compound  symmetry  case  method  remark  formation enthalpy [eV per atom]  measured
orthorhombic Al2 Cs1 Ge2 La1  Pmm2  -  PBE  -  -0.20  -
Pb2HfZrO6  I4/m  -  PBEsol  -  -2.61  -
cubic boron nitride  F-43m  -  PET-OMAD-S (machine-learned potential)  -  -1.39  formation enthalpy -266.8 kJ/mol (cubic (c-BN), 298 K, fluorine combustion calorimetry)
hexagonal As1 I2 Rb1 Sr2  P-6m2  -  PBE  doubtful: it includes the strain energy of another functional's geometry  -1.42  -
orthorhombic Cr1 Mo1 O9 Te1  Amm2  -  AM05  doubtful: it includes the strain energy of another functional's geometry  -1.19  -
hexagonal S3 Se1 Sn2  P-6m2  -  PBE+D3(BJ)  -  -0.22  -
rhombohedral C5 W1 Zr4  R-3m  -  PBEsol  doubtful: it includes the strain energy of another functional's geometry  -0.77  -
NiAu2InSn  P3m1  -  PBE  -  -0.03  -
trigonal Ga3 Pt2  P-3m1  -  r2SCAN  -  -0.65  -
tetragonal Mo1 Nb1  P4/mmm  -  LDA  -  0.20  -
rock-salt InP  Fm-3m  -  PBE+D4  -  -0.04  InP (F-43m): formation enthalpy -88.7 kJ/mol (298 K)
Sr2ScTaO6  Amm2  -  PBE  -  -3.15  -
cubic Al1 Ni4 Ti3  Im-3m  -  MACE-MPA-0 (machine-learned potential)  -  -0.41  -
NaCl-type strontium selenide  -  -  PBE  -  -2.07  formation enthalpy -385.8 kJ/mol (298 K)
hexagonal N2 Ta1 Zr1  P-6  -  PBEsol  -  -1.54  -
orthorhombic Hf2 O8 Si1 Zr1  Pmm2  -  PBEsol  -  -3.04  -
trigonal As1 Sb1 Te5 Ti2  P3m1  -  rev-vdW-DF2  -  -0.23  -
orthorhombic Ag1 W1  Cmmm  -  MACE-MPA-0 (machine-learned potential)  doubtful: it relaxed to a cell whose proportions differ from the given one's by over 8%  0.66  -
rhombohedral Hf1 O3 Zn1  R3c  -  PBEsol  doubtful: it includes the strain energy of another functional's geometry  -2.78  -
trigonal Cd1 Mg1 S3 Zn1  P3m1  -  SevenNet-l3i5 (machine-learned potential)  -  -0.94  -
cubic Hf1 O6 Sn1 Sr2  Fm-3m  -  MACE-MPA-0 (machine-learned potential)  -  -2.95  -
SnGeSi14  P-42m  -  rSCAN  doubtful: it includes the strain energy of another functional's geometry  0.04  -
Mg2Pb  Fm-3m  -  PBE  -  -0.03  formation enthalpy -52.7 kJ/mol, or -0.182 eV/atom (fluorite, 298 K)
rhombohedral Mg2 O6 Si1 Ti1  R-3  R-3 ordering, 100% unlike pairs  r2SCAN  -  -3.11  -